First-principles data

With r²SCAN+rVV10, we obtain for trimethyl(pyrrolidino)silane adsorbed on bare β-Mo2N(001) (coverage 0.69 per nm², intact) (remark: this method missed its lab check; the surface is metastable, as it has a lower form) an adsorption energy (negative if bound) of -1.64 eV.
Calculations on polar orthorhombic (Pca21) HfO₂ with Al on 6.25% of the cation sites and Nb on 6.25% of the cation sites (fully relaxed, single Hf₂₈Al₂Nb₂O₆₄ SQS) with DFT-PBEsol (remark: not checked against measurements) yield a mean optical permittivity of 5.19.
Calculations on a free-standing (001) film of 16 cation layers cut from rutile (P42/mnm) TiO2 (bare) with LDA on r²SCAN+rVV10 geometries (remark: not checked against measurements; these methods wrongly put other TiO2 phases below rutile) yield an energy relative to the bulk rutile (P42/mnm) phase of 267.0 meV per cation.
With r²SCAN with a full core hole, we obtain for an O atom (neighbours In at 2.12 Å (which has 4 O), In at 2.14 Å (5 O), In at 2.17 Å (6 O)) in In₂O₃ in the amorphous phase (defect-free quenched configuration #3, spectral broadening 1 eV, measured ZnO peak used as the energy calibration standard) (remark: not checked against measurements; a learned potential made the glass) a peak cross-section of the O K-edge absorption (1st of 4 peaks) of 0.86 Mb, a peak cross-section of the O K-edge absorption (2nd of 4 peaks) of 0.82 Mb, a peak cross-section of the O K-edge absorption (3rd of 4 peaks) of 0.69 Mb and a peak cross-section of the O K-edge absorption (4th of 4 peaks) of 0.34 Mb.
Calculations on the Si-Si pair (Si_Hf–Si_Hf) in monoclinic hafnium(IV) oxide (charge 0, atom: Si with 5 O at 1.72 to 1.91 Å, part of the defect) with HSE06 ΔSCF on r²SCAN geometries (remark: such values missed their lab check; the frozen core may make Si's shifts 10 to 20% too large) yield a core-level Si 2p binding-energy shift (relative to Si on Hf's site at charge 0) of -0.05 eV.
With DFT (r2SCAN), we obtain for Ca-Si co-doped wurtzite GaN with 25% Ca and 25% Si on the cation sites (zero external stress, random alloy modelled by one Ga₂₄Ca₁₂Si₁₂N₄₈ SQS, no domain walls) (remark: not checked against measurements) a piezoelectric constant e33 of 1.20 C/m², a piezoelectric constant e31 of -0.33 C/m², a piezoelectric constant e15 of -0.20 C/m² and a piezoelectric constant e31,f of a clamped film of -0.81 C/m².
Calculations on an isolated slab with 6 metal-atom layers built from bulk P42/nmc HfO₂ in the (101) orientation (hkl for a 3.6 × 3.6 × 5.2 Å cell, adsorbate-free, 2 Hf → Sc substitution + 1 O vacancy per 45 Å² cell, Sc in cation layer 1 from the surface) with r²SCAN+rVV10 (remark: this method missed its lab check; includes the doped film's leaving its phase; includes the doped film's leaving its phase with the dopants in the middle) yield a segregation energy from the film's middle (negative if favorable) of -0.410 eV per Sc.
Calculations on BaTiO₃ perovskite ((001) film at -1% biaxial strain, space group Cm, pseudocubic axes a ≤ b, single domain at 0 K and fixed strain) with r²SCAN+rVV10 with PBEsol's Born charges and ε∞ (remark: this method missed its lab check; functionals give different space groups; the cell is polar, so this may be a frozen ferroelectric's response) yield a lowest principal static permittivity of 25.0, a middle principal static permittivity of 90.6 and a highest principal static permittivity of 134.
Calculations on the reaction N-H* + N-GaMe2* → (N)2GaMe* + CH4 (later ligand exchange; following N-H* + GaMe3 → N-GaMe2* + CH4; the grafted Ga is bonded to one N and one NH2 of the surface) on GaN(10-10), with one NH2 on each top Ga and one H on each top N (0.99 nm² cell) with r²SCAN+rVV10 (remark: this method missed its lab check on barriers; a lower path may exist) yield an activation barrier of 1.76 eV.
With rev-vdW-DF2, we obtain for Ti(CH₃NCH₂) adsorbed on the Si/Ti-terminated Ti₅Si₃(0001) surface a net Bader charge on the adsorbate of 0.03 e, a work function change on adsorption (one adsorbate per 1.44 nm²) of -0.59 eV and a highest harmonic wavenumber of the adsorbate of 2958 cm-1.
Calculations on N on O's site in a stack of amorphous Al2O3 between W(110) electrodes with 6.2 more O per nm² (1.2 Å from the electrode's outer plane at interface 1, at a site bonded to 1 Al + 3 W, 8.8×10¹³ per cm²) with hybrid DFT (HSE06) (remark: one site in one model; not checked against measurements) yield a formation energy at the electrode's Fermi level (against N2 molecules and O2 molecules) of 1.96 eV.
With PBEsol ΔSCF on r²SCAN+rVV10 geometries, we obtain for an N atom (in C8H18N2W; bonded to C and W; one of 2 alike) of the adsorbed product of the step O-H* + O-W(NtBu)2(NMe2)* → (O)2W(NtBu)2* + HNMe2 (earlier: W(NtBu)2(NMe2)2 binds at O-H and loses NMe2 as HNMe2) on amorphous SiO₂ surface at a coverage of 4.1 OH per nm² (at a coverage of 0.69/nm²) (remark: its lab check passed, but had no case like this; one small patch, and a learned potential made the glass; the surface is metastable, as it has a lower form; the product may have lower forms) a core-level N 1s binding energy (from the vacuum level of the adsorbate-free surface, calibrated to one measured line) of 403.05 eV.